Crystal & Space group & Case & Method & Remark & Result & experimental value \\
\hline
scheelite ScVO$_4$ & - & lanthanum on the vanadium site ($\mathrm{La_{V}}$), 1 in 8 & HSE06 & doubtful: it includes the strain energy of another functional's geometry & substitution energy 4.32 eV & - \\
cubic Au & Im$\bar{3}$m & titanium at a substitutional site ($\mathrm{Ti_{Au}}$), 1 in 32 & PBEsol & doubtful & substitution energy -1.13 eV & - \\
rhombohedral Ag2 Sr3 & R$\bar{3}$ & neutral silver monovacancy ($\mathrm{V_{Ag}}$), 30-atom cell & HSE06 & - & electronic density of states near the Fermi level (within about 0.4 eV) 0.646 states/eV per atom & - \\
In3Ga2PSb4 & Imm2 & (100) surface, 4.4 Å film & PBEsol & - & ionization potential 4.71 eV & - \\
tetragonal Ag1 Bi1 La2 & P4/mmm & neutral bismuth monovacancy ($\mathrm{V_{Bi}}$), 32-atom cell, from the pure elements & PBEsol & - & ΔE$_f$ 2.77 eV & - \\
cubic In1 N1 Y3 & Pm$\bar{3}$m & - & PBEsol & - & average volume per atom 21.6 Å^3/atom & - \\
tetragonal Cl1 Eu1 F1 & P4/nmm & bromine on the chlorine site ($\mathrm{Br_{Cl}}$), 1 in 8 & r2SCAN & - & calculated max. energy gap near E$_F$ 0.808 eV; calculated E$_{LUMO}$ − E$_{HOMO}$ 0.808 eV & - \\
orthorhombic Te1 Zn1(1 0 0) surface & Pmmn & 8.6 Å film & PBEsol+U & - & calculated VBM–CBM gap 1.87 eV & bulk Te1 Zn1 (F-43m): band gap = 2.28 eV (298 K) \\
rhombohedral Br6 Ca1 In2 Pb1 & R3 & neutral indium monovacancy ($\mathrm{V_{In}}$) (site 1 of 2), 30-atom cell & PBEsol & - & calculated max. energy gap near E$_F$ 1.813 eV; calculated E$_{LUMO}$ − E$_{HOMO}$ 0.196 eV & - \\
orthorhombic Bi1 O8 Sb1 Sc2(0 1 0) surface & Cmmm & 10.4 Å film & HSE06 & - & calculated direct band gap 2.244 eV & - \\
ScInAlN3 & P3m1 & neutral N vacancy (next to 3 In and 1 Sc), 48-atom cell & r2SCAN & doubtful: two programs disagree under PBEsol & total spin moment m$_s$ of the cell 1 μB & - \\
monoclinic Cd1 Mg4 Mn3 S4 Te4 & Cm & - & PBEsol & - & magnetization M 0.94 μB/atom & - \\
trigonal Bi2 In2 Te5 & P$\bar{3}$m1 & - & rVV10 & doubtful & electronic density of states near the Fermi level (within about 0.4 eV) 0.410 states/eV per atom & - \\
rhombohedral S3 V2(11$\bar{2}$0) surface & R$\bar{3}$c & 5.6 Å film & PBEsol+DMFT & - & calculated VBM–CBM gap 0.00 eV & - \\
rhombohedral Cd1 In1 S1 Sb1(11$\bar{2}$0) surface & R3m & 6.6 Å film & HSEsol & - & calculated VBM–CBM gap 1.70 eV & - \\
tetragonal Ge2 Pt1 Zr2 & P4/mbm & neutral platinum-on-germanium antisite defect ($\mathrm{Pt_{Ge}}$), 30-atom cell & HSE06 & doubtful: the average over energy may be far from the value at the Fermi level itself, and can even change the other way & electronic density of states near the Fermi level (within about 0.4 eV) 0.312 states/eV per atom & - \\
orthorhombic Mo4 Ta1 W3(1 0 0) surface & Immm & 7.9 Å film & HSE06 & - & electronic density of states near the Fermi level (within about 0.2 eV) 0.663 states/eV per atom & - \\
triclinic Cu1 Pt8 Y3 & P1 & neutral oxygen at an interstitial site ($\mathrm{O_{i}}$), 36-atom cell, from the pure elements & r2SCAN & - & ΔE$_f$ -2.88 eV & - \\
trigonal Ga3 Rh2 Ru1 & P$\bar{3}$m1 & - & rev-vdW-DF2 & - & electronic density of states near the Fermi level (within about 0.4 eV) 0.254 states/eV per atom & - \\
monoclinic Al1 Ga3 In1 P5 & Cm & - & r2SCAN+D3(BJ) & - & directionally averaged hole effective mass (harmonic mean) 0.251 m₀ & - \\
In & P63/m & (0001) surface, 9.8 Å film & HSE06 & - & electronic density of states near the Fermi level (within about 0.2 eV) 0.504 states/eV per atom & - \\
rhombohedral Mg2 S3 Te2 Zn3(11$\bar{2}$0) surface & R3m & 4.1 Å film & PBEsol & - & E$_{vac}$ − E$_{CBM}$ 3.03 eV & - \\
chalcopyrite BeGeAs$_2$ & - & - & PBEsol & - & elastic modulus C$_{33}$ 130.1 GPa; elastic modulus C$_{44}$ 64.50 GPa; isotropic Poisson ratio (VRH) 0.217; polycrystalline longitudinal sound velocity 5.480 km/s; transverse wave speed c$_T$ in a polycrystalline solid 3.295 km/s; θ$_D$ from elastic constants 401.6 K & - \\
monoclinic Mg4 Ni1 O5(1 0 0) surface & C2/m & 12.8 Å film & PBEsol & - & magnetization M 0.21 μB/atom & - \\
Ir4Rh2Co2Al7Ga & Cm & middle pair & r2SCAN & doubtful & electronic density of states near the Fermi level (within about 0.4 eV) 0.365 states/eV per atom & - \\
theta-Al$_2$O$_3$(1 0 0) surface & C2/m & 22.9 Å film & r2SCAN & - & ionization potential 7.07 eV & - \\
tetragonal Cu1 Ga2 La1 Zn1 & I$\bar{4}$m2 & neutral copper-on-gallium antisite defect ($\mathrm{Cu_{Ga}}$), 25-atom cell, from the pure elements & PBEsol & - & ΔE$_f$ 1.08 eV & - \\
monoclinic Cu1 Ni1 Ru2 & P2/m & neutral nickel-on-copper antisite defect ($\mathrm{Ni_{Cu}}$), 32-atom cell & r2SCAN & - & average outward displacement of the defect's nearest neighbors -0.017 Å; largest displacement of a host atom 0.045 Å & - \\
trigonal Cs2 F12 La2 Pb1 Sn1 & P3 & - & r2SCAN & - & average volume per atom 17.4 Å^3/atom & - \\
MgHf2Ni4Al & P-3m1 & (10-10) surface, 3.6 Å film & LDA & doubtful: it includes the strain energy of another functional's geometry & surface energy σ 3.01 J m⁻² & - \\
rhombohedral Ag1 Ba1 Ga1 Mg1(11$\bar{2}$0) surface & R3m & 9.4 Å film & r2SCAN & - & E$_{vac}$ − E$_F$ 3.25 eV & - \\
monoclinic As1 Ru1 Se1(1 1 0) surface & P2$_1$/c & 8.2 Å film & revTPSS & doubtful: it includes the strain energy of another functional's geometry & surface energy σ 1.35 J m⁻² & - \\